Computed values

Li2CN2(101) covered by LiPb(11-20)
functional: r²SCAN+rVV10
remark: this method failed a lab check: work of separation
interface separation energy: 0.419 J/m^2

Imm2 Cu2SnTe3(010) on Pm-3m MgPd(110)
functional: r²SCAN+rVV10
interface separation energy: 1.20 J/m^2
d_min (film–substrate): 2.62 angstrom
Φ(Cu2SnTe3) − Φ(MgPd): 0.475 eV

Y4C5(110) covered by TaN(11-20) (P-6m2)
functional: r²SCAN+rVV10
interface separation energy: 2.44 J/m^2
d_min (film–substrate): 2.07 angstrom
Φ(TaN) − Φ(Y4C5): 1.04 eV

Ru(0001)/Ga2O3(0001) (corundum structure)
functional: r²SCAN+rVV10
remark: this method failed a lab check: a work of adhesion's change between two substrates
work of interfacial separation per unit area: 1.65 J/m^2
Wad (capped at 2γ_metal): 1.65 J/m^2
equilibrium wetting angle θeq: 119 °

Fm-3m ZrB12(100) on P63/mmc Ti2AlC(0001), fit 2
functional: r²SCAN+rVV10
interface separation energy: 5.14 J/m^2
d_min (film–substrate): 2.10 angstrom
Φ(ZrB12) − Φ(Ti2AlC): -0.0254 eV

GdNbO4(110) covered by TiGe2(111)
functional: r²SCAN+rVV10
d_min (film–substrate): 1.90 angstrom
interfacial dipole shift: 1.80 eV

PdSe2/In2Se3-tet vdW heterojunction
functional: r²SCAN+rVV10 with HSE06 band edges
band offset CBM(PdSe2) − CBM(In2Se3-tet): 0.324 eV

ZnSiAs2(100)/monoclinic Al2O3(100) stack
functional: r²SCAN+rVV10 with HSE06 band edges
band offset VBM(ZnSiAs2) − VBM(Al2O3): 2.25 eV
band offset CBM(ZnSiAs2) − CBM(Al2O3): -2.70 eV

TiO2(101) (I41/amd) covered by MoP2(010)
functional: r²SCAN+rVV10
d_min (film–substrate): 1.61 angstrom
interfacial dipole shift: -0.143 eV

CdBe2Te3 (space group Cmc21)
functional: r²SCAN
atomic volume: 26.2 Å^3/atom

PbS(110) covered by CaCN2(01-12)
functional: r²SCAN+rVV10
interface separation energy: 0.418 J/m^2
d_min (film–substrate): 2.59 angstrom
interfacial dipole shift: -0.246 eV

Y2BiO2(001) covered by Ti6Ge5(010)
functional: r²SCAN+rVV10
interface separation energy: 2.45 J/m^2
d_min (film–substrate): 3.06 angstrom
Φ(Ti6Ge5) − Φ(Y2BiO2): 0.737 eV

Ag4SiO4(101) covered by MoC(10-11)
functional: r²SCAN+rVV10
remark: this method failed a lab check: work of separation
interface separation energy: 3.02 J/m^2

I41/amd YSi2(001) on P-3m1 CaMg2Bi2(0001)
functional: r²SCAN+rVV10
d_min (film–substrate): 2.60 angstrom
interfacial dipole shift: 0.791 eV

R-3c GaF3(10-14) on Pm-3m SrTiO3(110)
functional: r²SCAN+rVV10 with HSE06 band edges
band offset VBM(GaF3) − VBM(SrTiO3): -3.41 eV
band offset CBM(GaF3) − CBM(SrTiO3): 1.01 eV

zinc-blende BN(110) covered by Zr2Se(010)
functional: r²SCAN+rVV10
remark: this method failed a lab check: work of separation
interface separation energy: 1.94 J/m^2

Au(111) contact to NaInS2(10-14)
functional: r²SCAN+rVV10 with HSE06 band edges
remark: this method failed a lab check: a barrier's change between two metals on one substrate
Ec − EF at the interface: 0.930 eV
EF − Ev at the interface: 1.87 eV

BeTe(110) covered by ZnAl2S4(110)
functional: r²SCAN+rVV10
interface separation energy: 0.479 J/m^2
d_min (film–substrate): 2.13 angstrom
interfacial dipole shift: -0.724 eV

P-43m Cu3TaS4(100) on F-43m GaAs(100), fit 2
functional: r²SCAN+rVV10
interface separation energy: 0.850 J/m^2
d_min (film–substrate): 2.33 angstrom
interfacial dipole shift: 0.991 eV

MoO3(100) covered by MnPt(110)
functional: r²SCAN+rVV10
d_min (film–substrate): 1.95 angstrom
interfacial dipole shift: -1.99 eV

Nb3Ba/a-HfO2 interface
functional: r²SCAN with HSE06 band edges
remark: a learned potential made the glass; doubtful
EF − Ev at the interface: 4.60 eV

ZrSiS(001) covered by Al(100)
functional: r²SCAN+rVV10
interface separation energy: 0.661 J/m^2
d_min (film–substrate): 2.34 angstrom
Φ(Al) − Φ(ZrSiS): -0.571 eV

Pb2ZrTiO6(110) [perovskite (100)]/MgGeAs2(001) stack
functional: r²SCAN+rVV10 with HSE06 band edges
band offset VBM(Pb2ZrTiO6) − VBM(MgGeAs2): -1.91 eV

CaTa4O11(11-22) covered by TiSi2(001) (Cmcm)
functional: r²SCAN+rVV10
remark: this method failed a lab check: work of separation
interface separation energy: 1.29 J/m^2